First-principles data

According to GGA-PBEsol, InGaPSb in Pmm2, no. 25 (under uniaxial strain of +3% in the [100] direction, other dimensions fixed) (remark: without LO-TO splitting) has an ω_max(Γ) of 296 1/cm.
At the GGA-PBEsol level, CsAgO₂ in C2/c, no. 15 (fixed RbAgO₂ cell) (remark: without LO-TO splitting) shows an ω_max(Γ) of 603 1/cm.
According to GGA-PBEsol, Ba₂NiLi in R3m, no. 160 (remark: without LO-TO splitting) has an ω_max(Γ) of 340 1/cm.
According to N12, Ba2CaTe3 in P-3m1 (remark: without LO-TO splitting) has an ω_max(Γ) of 178 1/cm.
At the PET-OMAD-S (machine-learned potential) level, PbZnSe2 in Cm (remark: without LO-TO splitting) shows an ω_max(Γ) of 219 1/cm.
According to r²SCAN, Co₂Fe₃ in C2/m, no. 12 (remark: without LO-TO splitting) has an ω_max(Γ) of 302 1/cm.
At the SevenNet-l3i5 (machine-learned potential) level, antiperovskite La₃InO (+1.5% uniaxial strain parallel to [110]) (remark: without LO-TO splitting) shows an ω_max(Γ) of 265 1/cm.
At the GGA-PBEsol level, RbTaSCl₄ in C2, no. 5 (under biaxial strain of -2% in the (010) plane) (remark: without LO-TO splitting) shows an ω_max(Γ) of 468 1/cm.
At the GFN1-xTB (tight binding) level, In5P4Sb in Imm2 (-3.6% biaxial strain in the (100) plane) (remark: without LO-TO splitting) shows an ω_max(Γ) of 369 1/cm.
According to rVV10, Sn₄SSe₇ in P3m1, no. 156 (fixed Pt₄SSe₇ cell) (remark: without LO-TO splitting) has an ω_max(Γ) of 292 1/cm.
According to GGA-PBEsol, K₂GeH₆ in Fm3̄m, no. 225 (remark: without LO-TO splitting) has an ω_max(Γ) of 1651 1/cm.
At the SG4 level, BaRhIrSi2 in I-4m2 (remark: without LO-TO splitting) shows an ω_max(Γ) of 375 1/cm.
At the GGA-PBEsol level, InAlTe₂ in Pnma, no. 62 (remark: without LO-TO splitting) shows an ω_max(Γ) of 345 1/cm.
According to GGA-PBEsol, La₂NbAsO₈ in I4̄m2, no. 119 (ε_biax = +2% in the (100) plane, all other strains zero) (remark: without LO-TO splitting) has an ω_max(Γ) of 845 1/cm.
According to r²SCAN, Cu₅Si in R32, no. 155 (fixed Cu₅Ge cell) (remark: without LO-TO splitting) has an ω_max(Γ) of 258 1/cm.
At the MACE-MPA-0 (machine-learned potential) level, Cu₅Al in F4̄3m, no. 216 (remark: without LO-TO splitting) shows an ω_max(Γ) of 367 1/cm.